Calculated properties

zinc aluminum oxide (ZnAl10O16) (R3m, No. 160) by r2SCAN -> average on-site force constant of Zn 215 N/m, average on-site force constant of Al 367 N/m, average on-site force constant of O 299 N/m
calcium titanium oxide (CaTi5O11) (Pnma, No. 62) by r2SCAN -> average on-site force constant of Ca 109 N/m, average on-site force constant of Ti 373 N/m, average on-site force constant of O 216 N/m
AgCrO2 (P2/c) by r2SCAN+U -> average on-site force constant of Ag 140 N/m, average on-site force constant of Cr 359 N/m, average on-site force constant of O 236 N/m
barium gallium selenide (BaGa2Se4) (I422, No. 97) by r2SCAN+rVV10 -> average on-site force constant of Ba 60 N/m, average on-site force constant of Ga 161 N/m, average on-site force constant of Se 114 N/m
C5H5ClCuN2O3 (C2/c, No. 15) by r2SCAN+rVV10 -> average on-site force constant of Cu 202 N/m, average on-site force constant of C 823 N/m, average on-site force constant of O 466 N/m, average on-site force constant of N 665 N/m, average on-site force constant of H 243 N/m, average on-site force constant of Cl 67 N/m
beryllium sulfide (BeS) (P63mc, No. 186) by r2SCAN -> average on-site force constant of Be 148 N/m, average on-site force constant of S 199 N/m
bismuth vanadium oxide (Bi12VO20) (I23, No. 197) by r2SCAN+U -> average on-site force constant of Bi 198 N/m, average on-site force constant of V 713 N/m, average on-site force constant of O 145 N/m
strontium nickel vanadium oxide (SrNi2V2O8) (I41cd, No. 110) by r2SCAN+U -> average on-site force constant of Sr 70 N/m, average on-site force constant of Ni 195 N/m, average on-site force constant of V 778 N/m, average on-site force constant of O 239 N/m
potassium sodium aluminum oxide (K2NaAlO3) (Cmme, No. 67) by r2SCAN -> average on-site force constant of K 57 N/m, average on-site force constant of Na 68 N/m, average on-site force constant of Al 435 N/m, average on-site force constant of O 191 N/m
Dy5Ni2Sb (I4/mcm) by r2SCAN -> average on-site force constant of Dy 77 N/m, average on-site force constant of Ni 56 N/m, average on-site force constant of Sb 90 N/m
calcium nickel fluoride (CaNi2F6) (P-31m, No. 162) by r2SCAN+U -> average on-site force constant of Ca 140 N/m, average on-site force constant of Ni 248 N/m, average on-site force constant of F 115 N/m
Cs4CdNi3F12 (R-3m) by r2SCAN+U -> average on-site force constant of Cs 45 N/m, average on-site force constant of Cd 155 N/m, average on-site force constant of Ni 229 N/m, average on-site force constant of F 87 N/m